With r²SCAN, we obtain for a Zn atom (bonded to 5 O; 3.11 Å from the defect) at an O vacancy (charge 0; the missing O was bonded to 3 In and 1 Zn; nearest metals In at 1.7 Å, In at 2.1 Å, Zn at 2.4 Å, In at 2.7 Å and Zn at 3.1 Å) in amorphous In-Ga-Zn-O (In:Ga:Zn = 4:2:3) (remark: not checked against measurements; a learned potential made the glass; it may ionize in a larger cell; with the core hole its sign may differ) an initial-state Zn 1s binding-energy shift (relative to its element's mean in the defect-free film) of -0.27 eV and an initial-state Zn 1s binding-energy shift (relative to the same atom without the defect) of 0.02 eV. Calculations on a free pair of neutral scandium and iodine atoms (lowest-energy spin-unrestricted solution found) with scalar-relativistic ωB97M-V (remark: unlike r2SCAN's) yield a net number of unpaired spins (1.5 Å apart) of 0.00, a net number of unpaired spins (1.6 Å apart) of 0.00, a net number of unpaired spins (2.2 Å apart) of 0.00 and a net number of unpaired spins (2.4 Å apart) of 0.00. With ωB97M-V//ωB97X-D3(BJ), we obtain for the gas-phase dissociation SH(NMe2)⁺ → S(NMe2) + H⁺ (remark: not checked against measurements) a dissociation energy at 0 K of 8.59 eV. With HSE06, we obtain for the F-decorated Si dangling bond with one back bond each to Ge, O and Si near the interface of the HfO$_2$/SiO$_2$ stack with Si$_{0.5}$Ge$_{0.5}$(001) coherently strained to Si (0.4 Å into Si$_{0.5}$Ge$_{0.5}$ from interface 4, bottom Si$_{0.5}$Ge$_{0.5}$ (001) face / SiO$_2$) (remark: one site in one model; the site was built around H, so may be tight; a lower structure may be missing; not checked against measurements) a binding energy (positive if bound) relative to a free F atom (charge 0 before and after) of 6.23 eV, a binding energy (positive if bound) relative to a free F atom (Fermi level at the VBM of Si0.5Ge0.5) of 6.23 eV, a binding energy (positive if bound) relative to a free F atom (Fermi level at mid-gap of Si0.5Ge0.5) of 6.23 eV and a binding energy (positive if bound) relative to a free F atom (Fermi level at the CBM of Si0.5Ge0.5) of 6.00 eV. With HSE06 on r2SCAN geometries, we obtain for an O atom (bonded to 1 In and 3 Ga; to 3 Ga without the defect; 4.00 Å from the defect) at interstitial H (charge -1; as H on metal; nearest metals In at 1.7 Å, Ga at 2.3 Å, In at 3.0 Å, Ga at 3.2 Å and Ga at 3.2 Å) in In-Ga-O in the amorphous phase (In:Ga at. ratio 3:1) (remark: such values missed their lab check; a learned potential made the glass; the structure isn't a minimum in HSE06; usually not the lowest form at this charge; includes a lasting rearrangement of the glass) a quadrupole coupling C_Q of ¹⁷O of 1.94 MHz. Calculations on shandite-type Ni$_3$Sn$_2$S$_2$ (relaxed using the r2SCAN functional) with r2SCAN + SOC yield a ballistic conductance per area (across the (0001) plane) of 0.296 ×10¹⁵ S/m², a ballistic conductance per area (across the (10-10) plane) of 0.427 ×10¹⁵ S/m², a ballistic conductance per area (across the (11-20) plane) of 0.423 ×10¹⁵ S/m² and a ballistic conductance per area (across the (10-11) plane) of 0.411 ×10¹⁵ S/m². With a mean-field microkinetic model on rev-vdW-DF2 (worse than guessing on published processes), we obtain for Co2(CO)8/AlCl3/H2 thermal ALD of CoAl (dosed in that order) on Al/Co-terminated CoAl(110) (doses: 10 Pa for 2 s then 100 Pa for 10 s then 100 Pa for 10 s, with 5 s purges) (remark: this model missed its lab check; growth from the precursor alone may be false; the model has no sink for the precursor's carbon, so any that stays limits growth; by-products leave only because the model's crowding weakens their binding; unlimited, CVD-like growth from an endless supply of gas, off the film's composition, with solid C favoured) a net Al growth per cycle (400 °C) of 0.42 atoms/nm² and a net Co growth per cycle (400 °C) of 160000 atoms/nm². With DD-PBE0 + transition-state theory with r2SCAN prefactors, we obtain for a-In-Zn-O (In:Zn = 1:1) containing an H_i defect (model 1 (162 atoms/cell)) (remark: a learned potential made the glass; the activation energy is too high, to judge by measurements) a log10 of the defect's diffusivity in cm²/s (charge +1, at 100 °C) of -16.2, a log10 of the defect's diffusivity in cm²/s (charge +1, at 200 °C) of -13.1, a log10 of the defect's diffusivity in cm²/s (charge +1, at 300 °C) of -11.2 and a log10 of the defect's diffusivity in cm²/s (charge +1, at 400 °C) of -9.8. Calculations on the reaction N-H* + Hf(MeCp)2Me2 → N-Hf(MeCp)2Me* + CH4 (Hf(MeCp)2Me2 = dimethylbis(methylcyclopentadienyl)hafnium) at a full inhibitor layer of acetylacetone (enol) (bound by Hacac + NH2* → C5H7O2* + NH3; 3.4 per nm²), less one molecule per cell, on a-Si$_3$N$_4$ with an areal density of 4.3 per nm² for NH$_2$ and 4.3 per nm² for NH (cell footprint 1.16 nm², gas pressure set to 10 Pa) with transition-state theory on ωB97M-V//r2SCAN+rVV10 (remark: not checked against measurements; its edge-sharing tetrahedra may be unusually reactive; one patch of a glass that a learned potential made; the slab has a lower form; with estimated vibrations) yield a Arrhenius activation energy of the reaction from the adsorbed state (250 °C) of 2.52 eV, a log10 of the rate constant of the reaction from the adsorbed state in s⁻¹ (250 °C) of -13.0 and a log10 of the reaction probability per collision (250 °C) of -22.4. With PBEsol on r2SCAN+rVV10 geometries, we obtain for rock-salt MgO ((111) film at +1% biaxial strain, space group R-3m, pseudocubic axes a ≤ b ≤ c) (remark: this method missed its lab check) an optical permittivity along a of 3.17, an optical permittivity along b of 3.17 and an optical permittivity along c of 3.17. With r2SCAN+rVV10, we obtain for perovskite SrHfO3 with 1 Mg for Hf and 2 Nb for Hf in 8 formula units (lowest arrangement found, stress-free, space group P-1) (remark: not checked against measurements) a mean bond length of Sr of 2.704 Å, a shortest bond of Sr of 2.485 Å, an effective coordination number of Sr of 8.8, a largest displacement of Sr from its ideal site of 0.23 Å, a mean bond length of Mg of 2.086 Å and a shortest bond of Mg of 2.031 Å. Calculations on the gas-phase dissociative electron attachment e⁻ + AlCl(OEt) → AlCl⁻ + OEt with r2SCAN-D4//ωB97X-D3(BJ) (remark: not checked against measurements; a structure keeps a stray imaginary mode) yield a thermochemical threshold energy at 0 K of 2.58 eV. With ωB97X-D3(BJ), we obtain for gaseous GaH3 (name: gallium trihydride) a Ga-H distance (center to ligand) of 1.565 Å and a H-Ga-H angle of 120 degrees. With LAK, we obtain for LuAlSi (Cmcm) (r2SCAN structure, axes a < c < b) a product ρλ of resistivity and mean free path (constant mean free path, along a) of 12.4 ×10⁻¹⁶ Ω m², a product ρλ of resistivity and mean free path (constant mean free path, along b) of 30.4 ×10⁻¹⁶ Ω m², a product ρλ of resistivity and mean free path (constant mean free path, along c) of 20.6 ×10⁻¹⁶ Ω m² and a product ρλ of resistivity and mean free path (constant mean free path, from the conductivity's mean over directions) of 18.5 ×10⁻¹⁶ Ω m². Calculations on aqueous [WO3(C2H4NO2)(OH)]²⁻ (distorted octahedral, singlet, ligand bound by 1 amine N and 1 carboxyl O; ligand, in any protonation state: glycinate) with ωB97M-V/SMD//B3LYP-D4 with no outer waters yield a HOMO energy of -9.418 eV, a LUMO energy (may be a diffuse state) of 1.056 eV, a continuum solvation energy of -913.7 kJ/mol and a dipole moment (about the center of mass) of 10.36 D. Calculations on the reaction Rh(hfac)* + O* → Rh(CF3C(O)CC(CF3)O)* + OH* on Rh(111) (hfac: hexafluoroacetylacetonate) with harmonic transition-state theory on RPBE//rev-vdW-DF2 yield a log10 of the forward rate constant in s⁻¹ (200 °C, per site at unit coverages) of -6.5, a log10 of the forward rate constant in s⁻¹ (300 °C, per site at unit coverages) of -3.1, a log10 of the forward rate constant in s⁻¹ (400 °C, per site at unit coverages) of -0.7 and a log10 of the backward rate constant in s⁻¹ (300 °C, per site at unit coverages) of -0.3. Calculations on the reaction H2O(g) → OH* + H* (dissociative adsorption) at the two atoms of one dimer (bare Ge and bare Ge) on clean Si(001)-2×1 (2.36 nm² cell) with transition-state theory on rev-vdW-DF2//r2SCAN+rVV10 (remark: r2SCAN+rVV10 missed its lab check on barriers) yield a log10 of the rate of crossing the barrier in s⁻¹ (from the gas at 1 Torr, per free site, 400 °C) of 0.3, a log10 of the rate of crossing the barrier in s⁻¹ (from the gas at 1 Torr, per free site, 600 °C) of 0.8, a log10 of the rate of crossing the barrier in s⁻¹ (from the gas at 1 Torr, per free site, 800 °C) of 1.1 and a log10 of the rate of crossing the barrier in s⁻¹ (from the gas at 1 Torr, per free site, 1000 °C) of 1.4. With r2SCAN-D4//ωB97X-D3(BJ), we obtain for the gas-phase dissociation ZnCpMe → ZnMe + Cp (remark: not checked against measurements) a bond dissociation energy at 0 K of 2.93 eV. Calculations on the elementary step WOCl$_4$* + SiH$_3$* → WOCl$_3$* + SiH$_3$Cl* on Si-terminated tetragonal WSi$_2$(112) with optB88-vdW//rev-vdW-DF2 (remark: this method puts whole depositions too far uphill; the surface itself rearranges) yield a reaction energy (each species adsorbed separately) of 0.17 eV. Calculations on a free-standing (110) film of 6 cation layers cut from α-PbO2-type (Pbcn) SnO2 (indexed on a 4.7 × 5.7 × 5.2 Å cell, bare) with r2SCAN+rVV10 (remark: the same calculation in HSE06 missed its lab check; the k-mesh can miss a band edge) yield an ionisation energy (from the bulk band edge, mean of both faces) of 7.91 eV. With PBE0-D3(BJ)/SMD//B3LYP-D4, we obtain for the wet-chemical oxidation of the Si-C bond in a SiOCH low-k dielectric (Si(OSiH$_3$)$_3$-CH$_3$ cluster) by aqueous H$_2$O$_2$ (3 more waters included explicitly, 1 mol dm⁻³ etchant, oxidation proceeds stepwise) (remark: this method missed its lab check; the change with temperature is unreliable) a log10 of the Eyring rate per bond in s⁻¹ (80 °C, 1 mol/L of etchant) of -13.2. With HSE06//r2SCAN+rVV10, we obtain for the removal of one surface atom as HfCl4(g) on amorphous HfO$_2$ with 6.7 OH/nm² after adsorption of 5.0 HCl/nm² (in-plane supercell area: 1.20 nm2) (remark: not checked against measurements; a rebuilt layer, which a real surface needn't reach; an upper bound; one patch of a glass that a learned potential made) a removal energy (at the easiest site found, with any ligands taken from the surface) of 3.68 eV. Calculations on perovskite SrTiO$_3$ with 1 Sr replaced by La and 1 Ti by Ga in a supercell of 8 formula units (single quasirandom supercell with P1 symmetry at zero stress) with HSE06 on r2SCAN+rVV10 geometries (remark: not checked against measurements; its symmetry isn't settled) yield a calculated band gap of 3.54 eV. With r2SCAN+rVV10, we obtain for a shorted ferroelectric capacitor of (001)-oriented Hf$_{0.5}$Zr$_{0.5}$O$_2$ (space group Pca2_1) with NiO$_2$-terminated LaNiO$_3$(001) electrodes (8 cation planes thick, ordered alloy, cubic perovskite LaNiO3 strained to fit the film, abrupt single-domain model, polarization counted from cubic fluorite, at the interface that the polarization points away from) (remark: not checked against measurements; the electrode is strained by up to 6.2%; an electrode reconstructed) an areal density of contacts from the film's Zr to the electrode's O of 3.8 per nm², a shortest length of contacts from the film's Zr to the electrode's O of 2.31 Å, a mean length of contacts from the film's Zr to the electrode's O of 2.31 Å, an areal density of contacts from the film's Zr to the electrode's Ni of 7.6 per nm², a shortest length of contacts from the film's Zr to the electrode's Ni of 3.14 Å and a mean length of contacts from the film's Zr to the electrode's Ni of 3.36 Å.